Within r²SCAN, tetragonal SrTa2O6 [No. 123] is found to have an a-axis lattice constant of 3.933 Å and a unit-cell edge length c of 7.970 Å. tetragonal ordered Zr0.5Ti0.5PdCuIn [No. 115] was studied in r²SCAN, where its a-axis lattice constant equals 4.514 Å and its unit-cell edge length c equals 6.447 Å. Within r²SCAN, Ga substituting for Hg in Ag2HgGeS3Se [Cm] (1 in 4) is found to have an a-axis lattice constant of 8.105 Å, a lattice constant b of 7.853 Å, a unit-cell edge length c of 7.168 Å, an average of the 4 shortest interatomic distances from the doping site of 2.374 Å and a relative change in volume per atom of -0.894 %. Within r²SCAN, Hg replacing Al (next to 8 Al, 3 Mo and 1 W) in monoclinic WMo2Al8 [No. 12] (1 of 24 replaced) is found to have an a-axis lattice constant of 9.222 Å, a lattice constant b of 3.658 Å, a unit-cell edge length c of 10.01 Å, an average of the 12 shortest interatomic distances from the doping site of 2.815 Å and a relative change in volume per atom of 1.091 %. monoclinic Ba5Bi2O2 [No. 12] was studied in r²SCAN, where its a-axis lattice constant equals 14.28 Å, its lattice constant b equals 5.618 Å and its unit-cell edge length c equals 8.158 Å. Within r²SCAN, Zr replacing Ti (3-fold site) in hexagonal Ti3GaN2 [No. 194] (1 of 24 replaced) is found to have an a-axis lattice constant of 3.010 Å, a unit-cell edge length c of 18.17 Å, an average of the 3 shortest interatomic distances from the doping site of 2.198 Å and a relative change in volume per atom of 1.105 %. Mn replacing Fe in tetragonal CrFePt6 [No. 123] (1 of 4 replaced) was studied in r²SCAN, where its a-axis lattice constant equals 3.901 Å, its unit-cell edge length c equals 7.790 Å, its average of the 12 shortest interatomic distances from the doping site equals 2.766 Å and its relative change in volume per atom equals 0.159 %. Within PBEsol, Er replacing vanadium in scheelite-type LuVO4 [No. 88] (1 of 8 replaced) is found to have an a-axis lattice constant of 5.012 Å, a unit-cell edge length c of 10.90 Å, an average of the 4 shortest interatomic distances from the doping site of 2.034 Å and a relative change in volume per atom of 1.966 %. Within r²SCAN, Al substituting for Ga in CaScGa [P4/nmm] (1 in 8) is found to have an a-axis lattice constant of 4.767 Å, a unit-cell edge length c of 7.002 Å, an average of the 5 shortest interatomic distances from the doping site of 2.895 Å and a relative change in volume per atom of 0.876 %. Sc replacing Ga in zinc-blende GaN (1 of 16 replaced) was studied in r²SCAN, where its a-axis lattice constant equals 4.530 Å, its average of the 4 shortest interatomic distances from the doping site equals 2.066 Å and its relative change in volume per atom equals 1.590 %. Pb5S3Se2 [I4/mmm] was studied in HSE06, where its a-axis lattice constant equals 4.283 Å, its unit-cell edge length c equals 30.23 Å, its density equals 7.728 g cm⁻³, its mean nearest-neighbor separation equals 2.985 Å and its closest atom–atom distance equals 2.958 Å. Ge replacing O (site 1 of 3) in gamma-Ti3O5 (1 of 20 replaced) was studied in r²SCAN, where its a-axis lattice constant equals 10.01 Å, its lattice constant b equals 5.194 Å, its unit-cell edge length c equals 7.385 Å, its average of the 4 shortest interatomic distances from the doping site equals 2.423 Å and its relative change in volume per atom equals 4.549 %. tetragonal MgSc2Ge2 [No. 127] was studied in r²SCAN, where its a-axis lattice constant equals 6.968 Å, its unit-cell edge length c equals 3.974 Å, its density equals 4.467 g cm⁻³, its mean nearest-neighbor separation equals 2.652 Å and its closest atom–atom distance equals 2.471 Å. Within r²SCAN, Cu replacing Te (site 4 of 5) in rhombohedral In7Te10 [No. 155] (1 of 20 replaced) is found to have an a-axis lattice constant of 15.04 Å, a unit-cell edge length c of 19.27 Å, an average of the 3 shortest interatomic distances from the doping site of 2.705 Å and a relative change in volume per atom of -4.855 %. Within r²SCAN, B replacing C in rhombohedral Hf2CSb [No. 166] (1 of 7 replaced) is found to have an a-axis lattice constant of 3.442 Å, a unit-cell edge length c of 20.75 Å, an average of the 6 shortest interatomic distances from the doping site of 2.340 Å and a relative change in volume per atom of 0.797 %. As replacing Sn (site 2 of 4) in tetragonal ordered Sn0.5Ge0.0625Si0.4375 [No. 81] (1 of 16 replaced) was studied in r²SCAN, where its a-axis lattice constant equals 6.018 Å, its unit-cell edge length c equals 11.86 Å, its average of the 4 shortest interatomic distances from the doping site equals 2.625 Å and its relative change in volume per atom equals -1.072 %. Within r²SCAN, Zr replacing Ti (site 3 of 4) in trigonal WTi2C2Si [No. 156] (1 of 16 replaced) is found to have an a-axis lattice constant of 3.076 Å, a unit-cell edge length c of 17.70 Å, an average of the 3 shortest interatomic distances from the doping site of 2.224 Å and a relative change in volume per atom of 1.180 %. C replacing N (site 2 of 3) in monoclinic Ca3N2 [No. 12] (1 of 12 replaced) was studied in HSE06, where its a-axis lattice constant equals 14.88 Å, its lattice constant b equals 3.810 Å, its unit-cell edge length c equals 9.354 Å, its average of the 7 shortest interatomic distances from the doping site equals 2.616 Å and its relative change in volume per atom equals 1.397 %. Within r²SCAN, tetragonal VRh6Ga [No. 123] is found to have an a-axis lattice constant of 3.794 Å and a unit-cell edge length c of 7.567 Å. Al replacing Ga (site 1 of 2) in orthorhombic BaGa4O7 [No. 31] (1 of 16 replaced) was studied in HSE06, where its a-axis lattice constant equals 13.25 Å, its lattice constant b equals 5.291 Å, its unit-cell edge length c equals 5.049 Å, its average of the 4 shortest interatomic distances from the doping site equals 1.758 Å and its relative change in volume per atom equals -0.494 %. Hf substituting for Ni in BaNiO3 [P63mc] (1 in 6) was studied in PBEsol, where its a-axis lattice constant equals 5.649 Å, its unit-cell edge length c equals 4.880 Å, its average of the 6 shortest interatomic distances from the doping site equals 2.070 Å and its relative change in volume per atom equals 4.094 %. Ni replacing Ir in cubic NaBaIrH6 [No. 216] (1 of 4 replaced) was studied in r²SCAN, where its a-axis lattice constant equals 7.736 Å, its average of the 6 shortest interatomic distances from the doping site equals 1.562 Å and its relative change in volume per atom equals -1.844 %. Within r²SCAN, In replacing Ge in tetragonal FeGe2 [No. 140] (1 of 16 replaced) is found to have an a-axis lattice constant of 5.991 Å, a unit-cell edge length c of 4.925 Å, an average of the 15 shortest interatomic distances from the doping site of 2.958 Å and a relative change in volume per atom of 2.643 %. LiUBO5 [P21/c] was studied in PBEsol, where its a-axis lattice constant equals 5.792 Å, its lattice constant b equals 10.56 Å and its unit-cell edge length c equals 6.823 Å.